compound, space group, case, method, remark, result
polar orthorhombic ZrO2, -, -, r2SCAN, -, distance between the nearest zirconium and oxygen atoms 2.04 Å
CuMg2GaSe4, I-42m, nitrogen at the selenium position, DD-RSH-CAM, further charges may be stable, (0/1-) thermodynamic transition level above the valence band edge 1.74 eV; (0/1-) thermodynamic transition level below the conduction band edge 1.30 eV
Ni2.167Zn0.833V2O8, Cmce, random substitutional alloy, r2SCAN+U, -, V/N 10.8 Å³/atom
RbIO4, I41/a, fluorine at the oxygen position, r2SCAN with HSE06 band edges, -, (1+/0) thermodynamic transition level above the valence band edge 2.53 eV; (1+/0) thermodynamic transition level below the conduction band edge 2.04 eV; (0/1-) thermodynamic transition level above the valence band edge 2.61 eV; (0/1-) thermodynamic transition level below the conduction band edge 1.95 eV